Computed values

Crystal & Functional & Remark & Hopping barrier on the upper terrace [eV] & Hopping barrier along the step's foot [eV] & Barrier for descending the step by a hop, from its upper edge [eV] & Ehrlich-Schwoebel barrier by a hop (descent saddle less terrace saddle) [eV] & Barrier for descending the step by exchange, from its upper edge [eV] & Ehrlich-Schwoebel barrier by exchange (descent saddle less terrace saddle) [eV] \\
\hline
single Cu adatom at an A-type step on Cu(111) with Si in every other edge site & r2SCAN+rVV10 & this method missed its lab check on barriers; the added element's arrangement is assumed & 0.098 & 0.440 & 0.312 & 0.302 & 0.230 & 0.220 \\
single Rh adatom at an A-type step on Rh(111) with W in every other edge site & r2SCAN+rVV10 & this method missed its lab check on barriers; the slab's magnetism may be an artefact; the added element's arrangement is assumed & 0.241 & 1.160 & 0.408 & -0.614 & 0.321 & -0.701 \\